Computed values

| Formula | Symmetry | Method | Remark | Highest optical phonon frequency at Γ [1/cm] |
|---|---|---|---|---|
| SnGeSe₂ | #166 | PET-OMat-S (machine-learned potential) | without LO-TO splitting | 150 |